| compound | symmetry | system | method | remark | work function Φ [eV] |
|---|---|---|---|---|---|
| MgPtRhSc(110) | F-43m, #216 | film thickness 8.9 Å | r2SCAN+SOC | - | 4.16 |
| CaCu4Ni2(100) | I4/mmm, #139 | film thickness 9.3 Å | HSE12 | - | 3.95 |
| AuSbSn2(10-10) | R-3m, #166 | film thickness 7.3 Å | GGA-PBEsol | - | 4.29 |
| Al5Ni4Ru(101) | P4/mmm, #123 | film thickness 11.4 Å | DFT-LDA | - | 4.61 |
| CoFe2Ni2Pd | - | (100) surface slab, ca. 11 Å thick, in the ordered crystal's own setting | r²SCAN | - | 4.23 |
| neptunium dihydride (NpH2) | Fm-3m, #225 | (111)-oriented surface, film thickness 8.9 Å | r²SCAN | not the ground state | 2.47 |
| Zr4GeC2As | - | (11-20) film, about 8 Å thick, with Sc for the outermost Zr | r²SCAN | - | 3.23 |
| AuBi2Cu3Sn2(11-20) | P3m1, #156 | film thickness 8.6 Å | HSE | - | 4.45 |
| MoN4W3(010) | Pmn21, #31 | film thickness 11.4 Å | r²SCAN | - | 4.32 |
| PtCoGe | P3m1 | (11-20) surface, 4.0 Å film | HSE | - | 4.66 |
| Fe4Pd5(110) | I4/mmm, #139 | film thickness 11.3 Å | optB88-vdW | - | 4.51 |
| CuPt2 | - | (0001) surface slab, thickness ≈ 13 Å, Au substituted for the outermost Pt | HSE12s | doubtful | 4.91 |
| NbTi | - | (110) surface slab, thickness ≈ 14 Å, Fe substituted for the outermost Nb | GGA-PBEsol | - | 4.01 |
| InLa5Se4(110) | I4/m, #87 | film thickness 13.7 Å | BEEF-vdW | - | 2.79 |
| Nb5Ta2(110) | I4/mmm, #139 | film thickness 11.6 Å | N12 | - | 4.33 |
| CaZnIn4 | - | (110) film, about 13 Å thick (on the ordered crystal's own axes), with Mg for the outermost Ca | r²SCAN | - | 4.04 |
| InSSc2(11-20) | R3m, #160 | film thickness 3.5 Å | GGA-PBEsol | - | 3.43 |
| CuRh8(110) | I4/mmm, #139 | film thickness 16.9 Å | HSE | - | 5.15 |
| Rh8Al | I4/mmm | (110) surface, 17.0 Å film | HSE | - | 4.93 |
| V3Ni2 | I4/mmm | (001) surface, 9.5 Å film | GGA-PBEsol | - | 5.19 |
| Ag2InSr2 | - | (101) surface slab, slab thickness of about 9 Å, indexed in the ordered cell, Sr atoms nearest the surface replaced with Ca | r²SCAN | - | 2.92 |
| Au3Pd2Sn2(010) | C2/m, #12 | film thickness 5.2 Å | r²SCAN | - | 4.67 |
| AgCuS6 | C2/m, #12 | nanosheet, 2 ML | HISS | - | 5.70 |
| CoIr4(110) | I4/m, #87 | film thickness 8.4 Å | HSE12s | doubtful | 5.13 |
| HfZr2Ga2 | P4/mbm | (101) surface, 11.5 Å film | optB88-vdW | - | 3.93 |
| Zr2AlSi2 | - | (100) film, about 8 Å thick (on the ordered crystal's own axes), with Sn for the outermost Al | N12-SX | doubtful | 4.14 |
| Au4Cu3InSn4(100) | C2/m, #12 | film thickness 6.6 Å | r2SCAN+SOC | doubtful: the k-mesh, or the interpolation on it, may be too coarse | 4.37 |
| BaCa2Mg(110) | P4mm, #99 | film thickness 5.8 Å | HSE | - | 2.60 |
| HfS2Se2V | C2/m, #12 | nanosheet, number of layers: 1 | r2SCAN+D3(BJ) | - | 6.03 |
| CaMnSb2 | P4/nmm | (101) surface, 7.9 Å film | HSE | not the ground state; doubtful | 4.10 |
| In2Ni2Sr | - | (001) surface slab, slab thickness of about 10 Å, indexed in the ordered cell, In atoms nearest the surface replaced with Al | GGA-PBEsol | - | 4.06 |
| RuFeSi | Cmcm | (100) surface, 3.8 Å film | DFT-LDA | doubtful | 5.20 |